CH3CH2CH2CH adsorbed on tetragonal MoSi2(110) with mixed Mo/Si termination; rev-vdW-DF2; net Bader charge on the adsorbate: -1.29 e; work function change on adsorption (one adsorbate per 1.25 nm²): -0.46 eV; highest harmonic wavenumber of the adsorbate: 3017 cm-1
wurtzite GaN (space group No. 186), Al_Ga-Mn_Ga complex, charge -1, spin 5/2, about C1 symmetry, nucleus: Ga with 4 N at 1.90 to 1.96 Å, 3.2 Å from the atom with the most spin; DD-PBE0 on HSE06 geometries (remark: the isotropic part lacks core polarization); isotropic ⁶⁹Ga hyperfine coupling a: 8.96 MHz; axial ⁶⁹Ga hyperfine coupling b (A∥ = a + 2b): 0.56 MHz
a-InGaZnO (In:Ga:Zn = 3:2:1), O atom (bonded to 2 In and 2 Ga; 3.31 Å from the defect) at an O vacancy with one H 6.8 Å away (charge +1; as H on metal; the missing O was bonded to 2 In, 1 Ga and 1 Zn; the metals nearest to the vacant site are Zn at 1.9 Å, In at 1.9 Å, Ga at 2.3 Å, In at 2.5 Å and In at 3.4 Å); HSE06 on r²SCAN geometries (remark: such values missed their lab check; a learned potential made the glass; includes a lasting rearrangement of the glass); quadrupole coupling C_Q of ¹⁷O: 3.09 MHz
a 3-atom Bi cluster on bare CoSi2(111), ending in a Si-Co-Si trilayer, lowest flat-lying form; r²SCAN+rVV10; shortest Bi-Bi distance within the cluster: 3.20 Å; shortest distance to a surface Co atom: 2.66 Å; net Bader charge on the cluster: 0.63 e; net Hirshfeld spin moment on the cluster: 0.0 μB; adhesion energy against the free cluster frozen in this shape (positive if bound): 6.94 eV